NiNbTa (space group #70), (100) slab, 6.3 Å film by SG4 → DOS within ~0.2 eV of EF 1.230 states/eV per atom
Mn2Fe3Co2 (space group C2/m), (110) surface, 3.8 Å film by GGA-PBEsol → DOS within ~0.2 eV of EF 1.135 states/eV per atom, DOS spin polarization near EF -23.58 %, maximum spin magnetic moment on a single atom 2.641 μB
Sc2Co3Si (space group P63/mmc), (10-10) surface, 4.3 Å film by PBEsol+SOC → DOS within ~0.2 eV of EF 1.070 states/eV per atom, maximum spin magnetic moment on a single atom 0.993 μB, largest magnitude of the atomic orbital moment μL 0.094 μB
Au3Y (space group #59), (001) slab, 15.3 Å film by GGA-PBEsol → DOS within ~0.2 eV of EF 0.512 states/eV per atom
Bi2Zn2Ba (space group #139), (100) slab, 10.0 Å film by r2SCAN+D3(BJ)-ATM → DOS within ~0.2 eV of EF 0.208 states/eV per atom
Mo6Nb (space group #166), (0001) slab, 6.4 Å film by GGA-PBEsol → DOS within ~0.2 eV of EF 0.986 states/eV per atom
Ni4Pt3 (space group #71), (010) slab, 3.6 Å film by r²SCAN → DOS within ~0.2 eV of EF 1.126 states/eV per atom, DOS spin polarization near EF -64.45 %, maximum spin magnetic moment on a single atom 1.051 μB
Ni3Ti2 (space group #63), (001) slab, 8.5 Å film by LDA → DOS within ~0.2 eV of EF 0.834 states/eV per atom
IrFe2 (space group #12), (100) slab, 4.2 Å film by HISS → DOS within ~0.2 eV of EF 0.237 states/eV per atom, DOS spin polarization near EF -11.99 %, maximum spin magnetic moment on a single atom 3.402 μB
NbHf4C2N3 (space group #107), (110) slab, 9.0 Å film by r²SCAN → DOS within ~0.2 eV of EF 0.265 states/eV per atom
BaAu (space group Pnma), (100) surface, 4.1 Å film by optB88-vdW (remark: doubtful) → DOS within ~0.2 eV of EF 1.388 states/eV per atom
CuAu3 (space group #47), (110) slab, 8.1 Å film by vdW-DF-cx → DOS within ~0.2 eV of EF 0.363 states/eV per atom
GaCu2RhSc4 (space group #166), (10-10) slab, 4.0 Å film by HSE → DOS within ~0.2 eV of EF 0.707 states/eV per atom
Ni3Pt2Co2 (space group #139), (001) slab, 12.2 Å film by GGA-PBEsol → DOS within ~0.2 eV of EF 1.297 states/eV per atom, DOS spin polarization near EF -50.66 %, maximum spin magnetic moment on a single atom 1.799 μB
ZnInGeAs3 (space group Cm) by r2SCAN+D3(BJ)-ATM → DOS within ~0.2 eV of EF 0.012 states/eV per atom
Ru5Cr8, thin (10-11)-oriented layer, about 8 Å thick by HISS → DOS within ~0.2 eV of EF 0.661 states/eV per atom